ordered PbSe<sub>0.5</sub>S<sub>0.5</sub> in P4/nmm, substitutional bismuth on the lead site (next to 1 S and 5 Se), 1 in 16 by r2SCAN+rVV10 (remark: doubtful) -> substitution energy 0.82 eV